Simulation summary

| compound | symmetry | system | theory | result |
|---|---|---|---|---|
| RuIr (110) | #123 | slab thickness = 7.7 Å | LDA | density of electronic states g(E) within roughly 0.2 eV on either side of the Fermi level 1.304 states/eV per atom |
| FeCu3 | P4/mmm | (110) surface, 7.2 Å film | PBE | density of electronic states g(E) within roughly 0.2 eV on either side of the Fermi level 0.620 states/eV per atom; spin polarisation near the Fermi level -55.48 %; largest local magnetic moment (spin contribution) 2.870 μB |
| hcp Ru | P63/mmc | (10-10) surface, 18.6 Å film | PBE | density of electronic states g(E) within roughly 0.2 eV on either side of the Fermi level 1.052 states/eV per atom |
| scandium monoselenide (ScSe) | - | (110) surface slab, approximately 12 Å thick, with P on the outermost Se sites | LDA | density of electronic states g(E) within roughly 0.2 eV on either side of the Fermi level 0.619 states/eV per atom |
| B2 GaCo (110) | #221 | slab thickness = 12.2 Å | WC | density of electronic states g(E) within roughly 0.2 eV on either side of the Fermi level 0.602 states/eV per atom |
| γ-TiCu | P4/nmm | (001) surface, 5.8 Å film | PBE | density of electronic states g(E) within roughly 0.2 eV on either side of the Fermi level 2.253 states/eV per atom |
| MnP-type IrSi | Pnma | (001) surface, 12.6 Å film | PBEsol | density of electronic states g(E) within roughly 0.2 eV on either side of the Fermi level 0.442 states/eV per atom |
| Ta2NbCN2 | Amm2 | (010) surface, 18.3 Å film | LDA | density of electronic states g(E) within roughly 0.2 eV on either side of the Fermi level 0.372 states/eV per atom |
| Rh₂CoNi₂Al₅ (100) | #12 | slab thickness = 11.7 Å | PBEsol | density of electronic states g(E) within roughly 0.2 eV on either side of the Fermi level 0.465 states/eV per atom |
| Co₃Pd | #44 | - | LDA | density of electronic states g(E) within roughly 0.2 eV on either side of the Fermi level 0.920 states/eV per atom; mean magnitude of the group velocity on the Fermi surface 3.230 10⁵ m/s; spin polarisation near the Fermi level -68.42 %; largest local magnetic moment (spin contribution) 1.687 μB |
| AuAg3 | R-3m | - | PBE | density of electronic states g(E) within roughly 0.2 eV on either side of the Fermi level 0.268 states/eV per atom; mean magnitude of the group velocity on the Fermi surface 13.05 10⁵ m/s |
| Co₂NiSi₆ (100) | #71 | slab thickness = 7.5 Å | PBEsol | density of electronic states g(E) within roughly 0.2 eV on either side of the Fermi level 0.514 states/eV per atom |
| TiV3Al2C2 | P3m1 | (11-20) surface, 7.3 Å film | PBEsol | density of electronic states g(E) within roughly 0.2 eV on either side of the Fermi level 0.680 states/eV per atom |
| TiPtSi2 | Pmn21 | - | PBE | density of electronic states g(E) within roughly 0.2 eV on either side of the Fermi level 0.374 states/eV per atom |
| dinickel germanide (Ni₂Ge) | #194 | (112̄0) face, slab thickness = 7.9 Å | PBEsol | density of electronic states g(E) within roughly 0.2 eV on either side of the Fermi level 0.674 states/eV per atom |
| TaMoSe₄ | #8 | freestanding sheet, layer count 2 | r²SCAN | density of electronic states g(E) within roughly 0.2 eV on either side of the Fermi level 0.520 states/eV per atom |
| Ga₃NAs₂ | #44 | - | PBE | density of electronic states g(E) within roughly 0.2 eV on either side of the Fermi level 0.034 states/eV per atom |
| ScPdZn | Cmcm | - | r²SCAN | density of electronic states g(E) within roughly 0.2 eV on either side of the Fermi level 0.563 states/eV per atom |
| MgPb (112̄0) | #166 | slab thickness = 7.1 Å | PBE | density of electronic states g(E) within roughly 0.2 eV on either side of the Fermi level 0.371 states/eV per atom |
| HfPtSe2Te2 | Pm | sheet, 2 layers | r²SCAN | density of electronic states g(E) within roughly 0.2 eV on either side of the Fermi level 0.190 states/eV per atom |
| ZrWTe₈ (100) | #89 | slab thickness = 19.8 Å | PBE | density of electronic states g(E) within roughly 0.2 eV on either side of the Fermi level 0.550 states/eV per atom |
| 1T-TiSe2 | P-3m1 | sheet, 2 layers | SCAN | density of electronic states g(E) within roughly 0.2 eV on either side of the Fermi level 0.224 states/eV per atom |
| TiGeSb (100) | #129 | slab thickness = 9.2 Å | PBEsol | density of electronic states g(E) within roughly 0.2 eV on either side of the Fermi level 0.713 states/eV per atom |
| titanium nitride (TiN) | - | (001) face, slab thickness = 8.4 Å | AM05 | density of electronic states g(E) within roughly 0.2 eV on either side of the Fermi level 0.534 states/eV per atom |